BiNb<sub>3</sub>O<sub>10</sub> (bismuth niobium oxide) (space group #2) was studied in DFT (r2SCAN), where its bulk elastic modulus equals 116 GPa.